- BaPbTi2O6 (barium lead titanium oxide) (Imm2, no. 44): LDA volume 12.2 Å³/atom
- Zr2TiSnN4Cl4 (Fmm2, no. 42), neutral Ti_{Zr}, 36-atom cell, μi = μi(pure element): PBE+D3(BJ) formation energy 0.77 eV
- GaAl3O6 (R3), Ge substituting for Ga, 1 in 4: LDA lattice constant a 4.806 Å, lattice constant c 13.02 Å, mean distance from the doped site to its 6 nearest neighbours 2.060 Å, change in volume per atom 1.153 %
- Ge3Si11C2 (Cm, no. 8): GGA-PBEsol density of states within about 0.4 eV of the Fermi level 0.125 states/eV per atom
- SnSi3Ge4 (R3m, no. 160), neutral V_{Ge} (site 1 of 4), 32-atom cell, μi = μi(pure element): MACE-MPA-0 (machine-learned potential) formation energy 2.16 eV
- Cs2Rb2Cl3Br (Pmm2), neutral Cl-on-Br antisite, under +0.8% of biaxial strain in the (100) plane ({110} on the underlying tetragonal axes), 32-atom cell, from the pure elements: GGA-PBE formation energy -0.29 eV
- WGeSi (110) surface (I4mm, no. 107), 11.6 Å slab: LDA work function 4.60 eV
- CdHgAsI (R3m), (11-20) surface, 4.4 Å film: vdW-DF-cx ionization potential 5.46 eV
- CdI2, S substituting for I in a sheet, under +1% of biaxial strain in its plane, 12.5% S: GGA-PBEsol net spin moment of the cell 1 μB, largest spin moment on one atom 0.334 μB
- Li2CaSi (lithium calcium silicide) (P4/mmm, no. 123), (110) facet, 7.5 Å slab: GGA-PBEsol (remark: doubtful) density of states within about 0.2 eV of the Fermi level 0.666 states/eV per atom
- SnGe (Fmmm): GGA-PBE lattice constant a 5.481 Å, lattice constant b 6.097 Å, lattice constant c 11.48 Å, density 6.623 g/cm³, mean distance to the nearest neighbour 2.727 Å, shortest distance between two atoms 2.600 Å
- Tl2CrMnCl6 (P4/mmm): GGA-PBE lattice constant a 5.043 Å, lattice constant c 9.976 Å
- NiRu (P4/mmm): r²SCAN formation energy 0.18 eV/atom
- TaMoS4 (tantalum molybdenum sulfide) (P-6m2, no. 187), neutral V_{Mo}, 24 atoms/cell: r²SCAN (remark: doubtful) density of states within about 0.4 eV of the Fermi level 0.653 states/eV per atom
- MnP-type PtGe (001) surface (Pnma, no. 62), 15.2 Å slab: GGA-PBEsol surface energy 1.39 J/m2
- SnCdTe2 (tin cadmium telluride) (R-3m, no. 166), (11-20) facet, 8.9 Å slab: MACE-MPA-0 (machine-learned potential) surface energy 0.13 J/m2
- Al2Se3 (aluminum selenide) (R3, no. 146): PBE+D4 calculated widest gap near the Fermi level 1.117 eV, calculated gap between filled and empty levels 1.117 eV [experiment: Al2Se3 (α): band gap 3.1 eV]
- MgZn3O4 (P3m1), In substituting for Zn (site 2 of 3), 8.33% In: GGA-PBEsol lattice constant a 3.278 Å, lattice constant c 10.46 Å, mean distance from the doped site to its 4 nearest neighbours 2.098 Å, change in volume per atom 2.592 %
- α-MoSi2 (I4/mmm), (001) surface, 15.7 Å film: r²SCAN (remark: doubtful: it includes the strain energy of another functional's geometry) surface energy 2.41 J/m2
- monoclinic MoTe2: PBE+D3(BJ) mean spacing of the layers 6.575 Å
- Cs2TiBrI5 (I4mm, no. 107): HSE06+D3(BJ)-ATM calculated band gap 1.62 eV
- MoW3S8 (molybdenum tungsten sulfide), isolated sheet: optB86b-vdW calculated band gap 1.75 eV
- HfSnSi2O8 (Cm, no. 8): r²SCAN electron effective mass 0.50 m_e
- CoNiAs2 (P-3m1): r²SCAN density of states within about 0.2 eV of the Fermi level 0.616 states/eV per atom, mean Fermi velocity 4.627 10⁵ m/s